(110) orthorhombic ordered Cd0.5Zn0.5S surface [Pmn21], 3.4 Å thick film by DFT (PBEsol) → surface energy per unit area 0.32 J/m^2
(110) tetragonal V3Cr2Ru surface [P4/mmm], 8.2 Å thick film by DFT (PBEsol) → surface energy per unit area 3.29 J/m^2